Simulation summary

Task: estimate the ωB97M-V//ωB97X-D3(BJ) result for gaseous N2H (name: diazenyl radical) (remark: the neutral has a lower form).
Answer: energy change of the cation on relaxation from the neutral geometry -1.18 eV

Task: estimate the r2SCAN+rVV10 in VASP result for HfI4 adsorbed on hydroxylated α-Al2O3(0001), with 15.3 bridging OH per nm² (coverage 0.73 per nm², intact) (remark: not checked against measurements).
Answer: adsorption energy (negative if bound) -2.78 eV

Task: estimate the PBEsol (partly with r2SCAN force constants) + T-matrix and Boltzmann transport result for gallium at a substitutional site (GaGe) in Ge (germanium) (N$_{defect}$ = 1e20 cm^-3, charge state -1, free-carrier scattering omitted) (remark: the same calculation in r2SCAN missed its lab check on dopants that give free carriers; the host's gap nearly or wholly closes in this functional).
Answer: mode-averaged phonon scattering rate at 0.5 THz due solely to defect-induced mass disorder 2.3e-05 ns⁻¹, mode-averaged phonon scattering rate at 1 THz due solely to defect-induced mass disorder 0.00043 ns⁻¹, mode-averaged phonon scattering rate at 1.5 THz due solely to defect-induced mass disorder 0.0039 ns⁻¹, mode-averaged phonon scattering rate at 2 THz due solely to defect-induced mass disorder 0.032 ns⁻¹, mode-averaged phonon scattering rate at 3 THz due solely to defect-induced mass disorder 0.059 ns⁻¹ and mode-averaged phonon scattering rate at 4 THz due solely to defect-induced mass disorder 0.014 ns⁻¹

Task: estimate the transition-state theory on ωB97M-V//r2SCAN+rVV10 result for the reaction O-H* + Ru(tmm)(CO)3 → O-Ru(CO)3(tmm·H)* (Ru(tmm)(CO)3 = tricarbonyl(trimethylenemethane)ruthenium) at a full inhibitor layer of (dimethylamino)trimethylsilane (bound by SiMe3(NMe2) + H* → SiC3H9* + C2H7N; 2.5 per nm²), less one molecule per cell, on amorphous HfO2 with 6.7 OH per nm² (1.19 nm² cell, gas at 10 Pa) (remark: not checked against measurements; one patch of a glass that a learned potential made; with estimated vibrations).
Answer: log10 of the surface reaction rate constant relative to the adsorbed state, k in s⁻¹, T = 250 °C -6.1

Q: What does LC-ωPBE-D3(BJ)/SMD//B3LYP-D4 with no outer waters give for the aqueous conversion of [In(NH3)2(OH)(H2O)3]²⁺ (distorted octahedral, singlet) to [In(NH3)2(OH)(H2O)2]²⁺ (trigonal bipyramidal, singlet) (balancing H2O in the liquid state) (remark: not checked against measurements)?
A: The ΔG⦵ at 25 °C is 4.2 kJ/mol.

Q: What does PBE0-D3(BJ)//ωB97X-D3(BJ) give for the gas-phase electron-impact dissociative ionization Hf(SH) + e⁻ → Hf⁺ + SH + 2e⁻ (remark: not checked against measurements; an atom's spin-orbit lowering may be too small; the neutral has a lower form)?
A: The thermochemical threshold at 0 K is 10.36 eV.

Task: estimate the r2SCAN ΔSCF on r2SCAN+rVV10 geometries result for an F atom (in C4F3; bonded to C; F-C 1.34 Å) of reacted hexafluorobutadiene (split into 3 × F (on Al and Ru) and C4F3 (on Al and Ru)) on bare RuAl(110) (coverage 1.00 per nm²) (remark: its lab check passed, but had no case like this; other products may be lower).
Answer: BE(F 1s) relative to the Fermi edge with single-line experimental calibration 686.21 eV

Q: What does DD-RSH-CAM give for a tin-for-tellurium substitution (SnTe) in ZnTe (zinc telluride)?
A: The Sn–Zn nearest-neighbour bond length for charge +2 is 2.63 angstrom, the tin displacement from the lattice site in the +2 charge state is 0.57 angstrom, the Sn–Zn nearest-neighbour bond length for charge +1 is 2.60 angstrom, the tin displacement from the lattice site in the +1 charge state is 0.38 angstrom, the Sn–Zn nearest-neighbour bond length for charge 0 is 2.58 angstrom and the tin displacement from the lattice site in the 0 charge state is 0.07 angstrom.

Task: estimate the rev-vdW-DF2//r2SCAN+rVV10 result for Sr(C5Me5)2 adsorbed on α-cristobalite SiO2(101) with 4.9 single silanols per nm² (undissociated, 0.61 molecules/nm²) (remark: the same calculation in r2SCAN+rVV10 missed its lab check; at best metastable, as a reacted form is lower in r2SCAN+rVV10).
Answer: adsorption energy (negative if bound) -1.12 eV

Task: estimate the r²SCAN result for an O atom (bonded to 1 In, 1 Ga and 1 Zn; 2.82 Å from the defect) at an O vacancy (charge +2; the missing O was bonded to 2 Ga and 1 Zn; nearest metals Zn at 1.8 Å, Ga at 2.2 Å, Ga at 2.3 Å, Zn at 2.9 Å and Zn at 3.4 Å) in InGaZnO$_{4}$ in the amorphous phase (remark: not checked against measurements; a learned potential made the glass; without the cell's charged background, about 0.2 eV higher per unit of positive charge; with the core hole its sign may differ).
Answer: initial-state O 1s core-level shift (CLS) from the mean O binding energy in the defect-free film 0.16 eV and initial-state O 1s core-level binding energy shift relative to the same atom in the defect-free structure 0.07 eV

Task: estimate the HSE result for an interstitial N2 molecule in amorphous In-Ga-Zn oxide (In:Ga:Zn = 1:3:2) (at a site beside a void where it rests at charge 0 as an N2 molecule, with N bonded to no metal, and N bonded to no metal, Fermi level at the conduction band minimum, against N2 gas) (remark: a learned potential made the glass; not checked against measurements; without dispersion; one site in one model).
Answer: energy of formation for charge state 0 1.21 eV

Q: What does r2SCAN+rVV10 give for EtOH adsorbed on hydroxylated bixbyite In2O3(111), with 3.4 bridging OH per nm² (undissociated, 0.56 molecules/nm²)?
A: The net charge of the adsorbed species by Bader partitioning is 0.00 e and the shift in the local vacuum level above the surface upon adsorption is -0.16 eV.

Q: What does HSE06-D3(BJ)//r2SCAN+rVV10 give for the etch step (*Si)2GeF2 + F(g) → Ge-F-Si, with the radical bridging the two atoms whose bond has parted (F• breaking the Ge-Si back bond, from the Ge side; once the site has reacted with 1 F2; Ge in place of the reacting Si atom) on F-terminated Si(100)-(2×1), one F per dimer atom (1.18 nm² surface cell) (remark: not checked against measurements; its electronic state is in doubt; other bonds change too)?
A: The E(product) − E(separated reactants) is -2.35 eV.

Q: What does HSE06 on r2SCAN+rVV10 geometries give for polar orthorhombic (Pca21) ZrO2 (clamped to the polar phase's (001) plane at +3% biaxial strain, in its own lowest orientation) (remark: not checked against measurements)?
A: The relative energy with respect to the ferroelectric Pca2_1 film is -21.3 meV per formula unit.

Q: What does PBE0-D3(BJ)//ωB97X-D3(BJ) give for the ionizing electron collision that splits a free ScS molecule to give S + Sc⁺ + 2e (remark: not checked against measurements)?
A: The thermochemical threshold at 0 K is 11.33 eV.

Task: estimate the r2SCAN+rVV10 result for acetic acid adsorbed on fluorinated rutile SnO2(110), with 4.7 terminal F and 4.7 bridging F per nm² (undissociated, 0.78 molecules/nm²).
Answer: net charge of the adsorbed species by Bader partitioning 0.14 e and shift in the local vacuum level above the surface upon adsorption -1.09 eV

Q: What does r2SCAN+rVV10//rev-vdW-DF2 give for dissociation of adsorbed cyclo[C(CHCH$_{2}$)CHCHCHCH] into cyclo[C(CHCH)CHCHCHCH]* and H* on Ni(111) (remark: not checked against measurements)?
A: The reaction energy with each species adsorbed separately is -0.03 eV.

Q: What does transition-state theory on rev-vdW-DF2//r2SCAN+rVV10 give for bis(ethylcyclopentadienyl)ruthenium adsorbed on a full inhibitor layer of acetylacetone (enol) (bound by Hacac + NH2* → C5H7O2* + NH3; 3.4 per nm²), less one molecule per cell, on amorphous Si3N4 with 4.3 NH2 and 4.3 NH per nm² (1.16 nm² cell, gas at 10 Pa) (remark: not checked against measurements; one patch of a glass that a learned potential made; the slab has a lower form; with estimated vibrations)?
A: The log10 of the equilibrium fractional coverage by the intact molecule at 250 °C, ignoring reactions is -7.9.

Q: What does r2SCAN-D4//ωB97X-D3(BJ) give for the gas-phase dissociative electron attachment e⁻ + GaMe(dmae) → GaMe + dmae⁻ (dmae: 2-dimethylaminoethoxo) (remark: not checked against measurements)?
A: The thermochemical threshold at 0 K is 1.24 eV.

Q: What does r2SCAN+rVV10 give for the reaction Si-O + H2O → Si-OH + H-O of one molecule with one Si-O bond in La$_{2}$Si$_{2}$O$_{7}$ glass (for one 1.61 Å Si–O bond chosen for a low-energy transition state, attacked Si bonded to 4 O, leaving O bonded to 1 Si and 2 La at 115° and 144° to that bond) (remark: this method missed its lab check on reaction energies; a learned potential made the glass; other bonds change too; the search is unsure in glasses with a metal; the attacked bond doesn't fully break)?
A: The ΔG$_{rxn}$ (25 °C, each gas at 1 bar) is 0.41 eV, the ΔG$_{rxn}$ (400 °C, each gas at 1 bar) is 1.03 eV and the ΔG$_{rxn}$ (900 °C, each gas at 1 bar) is 1.81 eV.

Q: What does transition-state theory on optB88-vdW//r2SCAN+rVV10 give for dicarbonyl(methylcyclopentadienyl)(nitrosyl)molybdenum adsorbed on a full inhibitor layer of acetic acid (bound by AcOH → C2H3O2* + ½ H2; 7.4 per nm²) on clean W(110) surface (1.48 nm² surface unit cell, gas-phase pressure of 10 Pa) (remark: not checked against measurements; with estimated vibrations)?
A: The log10 of the equilibrium fractional coverage by the intact molecule at 250 °C, ignoring reactions is -8.6.

Q: What does r2SCAN+rVV10 give for C_S in free-standing puckered monolayer GeS?
A: The ground-state charge for electron chemical potential at midgap is 0.00 e.

Q: What does r²SCAN give for an O atom (bonded to 4 Ga; 3.21 Å from the defect) at an O vacancy holding one H (charge +1; as H on metal; the missing O was bonded to 4 Ga; nearest metals Ga at 1.8 Å, Ga at 2.1 Å, Ga at 2.2 Å, Ga at 2.3 Å and Ga at 3.4 Å) in Ga$_{2}$O$_{3}$ in the amorphous phase (remark: such values missed their lab check; a learned potential made the glass)?
A: The ¹⁷O quadrupole coupling constant (C_Q) is -1.87 MHz and the quadrupolar asymmetry is 0.34.

Q: What does DD-PBE0 on HSE06 geometries give for a fluorine-for-oxygen substitution (FO) in HfZrO$_{4}$ (hafnium zirconate) (Pc) (polar orthorhombic phase, Hf and Zr in alternate (001) planes, charge 0, spin 1/2, on the O site with 1 Hf and 2 Zr at a mean 2.11 Å, about C1 symmetry, nucleus: Hf with 7 O at 2.05 to 2.25 Å, 3.25 Å from the atom with the most spin)?
A: The local spin population from Voronoi analysis is 0.071 electrons.

Task: estimate the r2SCAN+rVV10 result for an O vacancy near the interface of amorphous Al2O3 on amorphous SiO2 (6.1 Å into the amorphous SiO2 from interface 1, total charge 0, reaction: among the atoms of Si-Si + H2, a step that breaks H-H and forms Si-H and Si-H) (remark: one path at one site in one model; may include a change elsewhere in the stack; not checked against measurements).
Answer: energy change of the reaction (products minus reactants) -2.91 eV

Task: estimate the PBEsol ΔSCF on r2SCAN+rVV10 geometries result for a Cl atom (bonded to Ti, and to Ni of the surface) of intact adsorbed TiCl4 on clean (010) face of orthorhombic NiSi (Pnma, shortest axis b) (adsorbate coverage of 0.89 per nm²) (remark: its lab check passed, but had no case like this; the thin slab distorts; the surface is metastable, as it has a lower form; may be in another magnetic state; at best metastable, as a reacted form is lower).
Answer: BE(Cl 2p3/2) relative to the Fermi edge with single-line experimental calibration 198.62 eV

Task: estimate the RPBE//rev-vdW-DF2 result for C6* (chain) → 2 CCC* on Ru(0001) (chain-C6: a chain of bare carbon atoms).
Answer: activation energy from the adsorbed reactant 1.19 eV

Task: estimate the r²SCAN result for Hf on Cu's site at the top of the slip by 1/2[1-10] on (110) in Cu (Fm-3m).
Answer: QTAIM charge of Hf in the site adjacent to the fault plane 1.62 e, nearest-neighbour distance of Hf at the site closest to the fault plane 2.484 angstrom, Q$_{Bader}$(Hf), far from the fault 1.55 e, Hf nearest-neighbour distance far from the fault plane 2.609 angstrom and V$_{rel}$ (far from the fault) 10.6 Å³

Task: estimate the RPBE on r2SCAN+rVV10 geometries result for a wurtzite Al$_{0.67}$Sc$_{0.33}$N(0001) film sandwiched between Al-terminated CoAl(001) electrodes under short-circuit conditions (8 cation layers thick, ordered alloy with zigzag minority-cation chains, CsCl-type CoAl strained to match the film, abrupt interfaces, single domain) (remark: not checked against measurements; sensitive to spin).
Answer: E$_{z}$ in the film (+z along the out-of-plane polarization) 4.7 MV/cm

Q: What does HSE06 on r2SCAN+rVV10 geometries give for Si-doped rocksalt AlN with Si on 12.5% of cation sites and charge-compensating cation vacancies on 4.17% (σ = 0, single SQS configuration, Al$_{40}$Si$_{6}$N$_{48}$) (remark: not checked against measurements)?
A: The highest occupied level relative to that of the wurtzite phase, aligned at the anions is -0.55 eV and the conduction band minimum relative to that of the wurtzite phase, anion-aligned is 0.65 eV.

Q: What does optB88-vdW//rev-vdW-DF2 give for SiH$_{3}$(a) → SiH$_{2}$(a) + H(a) on the Mo(321) facet (remark: the same calculation in rev-vdW-DF2 missed its lab check)?
A: The activation energy from the adsorbed reactant is 0.11 eV.

Q: What does GGA-PBEsol give for CaZnSn (P63mc) (r2SCAN structure)?
A: The (ρ₀λ)_a, constant mean free path is 57.9 ×10⁻¹⁶ Ω m², the resistivity–mean free path product for transport along c, constant-λ approximation is 114 ×10⁻¹⁶ Ω m² and the ρλ (constant λ, from direction-averaged σ) is 69.2 ×10⁻¹⁶ Ω m².